Q: What does PET-OMat-S (machine-learned potential) give for ScPt₆Zn (space group P4/mmm, #123)?
A: The enthalpy of formation is -0.70 eV per atom.

Q: What does M06-2X give for ordered AlAs₀.₅Sb₀.₅ (space group P3m1, #156) (pressure: 1 GPa)?
A: The calculated Eg is 3.03 eV.

Q: What does PBEsol give for Cr₆Al₂GaC₃ (space group C2/m, #12)?
A: The magnetization M is 0.33 μ_B/atom.

Q: What does HSE06 give for LiPbTeF (space group P4/nmm, #129) (pressure: 6 GPa)?
A: The calculated Eg is 1.58 eV.